Ca2VAsO7 (Cm) (+0.5% uniaxial strain parallel to [100]) was studied in r2SCAN, where its static dielectric constant equals 8.3.
Sr2Lu2Cu2Se3S3 (Cm) was studied in PBEsol (remark: doubtful), where its static dielectric constant equals 15.8.
Within PBEsol, LaAgOSe (P4/nmm) (-2% uniaxial strain parallel to [001]) (remark: doubtful) is found to have a static dielectric constant of 21.7.
Within r2SCAN, lead titanium oxide (PbTiO3) (P21/m) is found to have a static dielectric constant of 25.8. Measurements on PbTiO3 (perovskite, P4mm) find a static permittivity of 200 (approximate value).
In6WO12 (R-3) (-2.4% uniaxial strain parallel to [0001]) was studied in PBEsol, where its static dielectric constant equals 41.0.
strontium hafnium oxide (SrHfO3) (Cmcm) ((001) biaxial strain, ε = -2%) was studied in PBEsol, where its static dielectric constant equals 40.0. Experimentally, unstrained SrHfO3 (Pnma) has a static permittivity of 31 (ceramic, at 1 MHz).
Within r2SCAN+D3(BJ)-ATM, MgAg2SnS4 (P-42m) (remark: doubtful) is found to have a static dielectric constant of 8.4.
Within PBEsol, Al3GaSiO8 (Cm) is found to have a static dielectric constant of 9.4.